With RPBE at r2SCAN's lattice, we obtain for the complex formed by nitrogen on the oxygen site and aluminum on the hafnium site (NO–AlHf) in ferroelectric orthorhombic hafnia (charge +3, at a 3-fold site of O, C1 symmetry) a mean separation of the defect's nitrogen atom from 2 neighbouring oxygen atoms of 1.360 Å and a mean separation of the defect's aluminum atom from 3 neighbouring oxygen atoms of 1.829 Å.